Computed values

When L12 TiNi3 in Pm-3m is calculated with MEAM (force field) (remark: without LO-TO splitting), the highest Γ-point phonon frequency is 308 cm⁻¹.
When ScPtPd2 in P4/mmm (at 15 GPa) is calculated with PET-OMat-S (machine-learned potential) (remark: without LO-TO splitting), the highest Γ-point phonon frequency is 249 cm⁻¹.
We ran DFT (PBEsol) on the potassium selenide KSe in P6₃/mmc, #194 (remark: without LO-TO splitting) and found that its highest Γ-point phonon frequency is 252 cm⁻¹.
When the Pd-Au-Ag-Cu compound PdAuAgCu in I-4m2, #119 is calculated with PET-OMat-S (machine-learned potential) (remark: without LO-TO splitting), the highest Γ-point phonon frequency is 190 cm⁻¹.
We ran DFT (r2SCAN) on the Zr-Pd-Cu-Sn compound ZrPdCuSn in F-43m, #216 (remark: without LO-TO splitting) and found that its highest Γ-point phonon frequency is 168 cm⁻¹.
When the Ru-Ga compound Ru₈Ga in I4/mmm, #139 (on the lattice of Cu8Ga) is calculated with DFT (PBEsol) (remark: without LO-TO splitting), the highest Γ-point phonon frequency is 342 cm⁻¹.
We ran DFT (PBEsol) on Cd3 S1 Se4 Zn2 in R3m, #160 (remark: without LO-TO splitting) and found that its highest Γ-point phonon frequency is 286 cm⁻¹.
We ran PET-OMat-S (machine-learned potential) on Co1 Ir3 Sb4 Te4 in R3, #146 (remark: without LO-TO splitting) and found that its highest Γ-point phonon frequency is 230 cm⁻¹.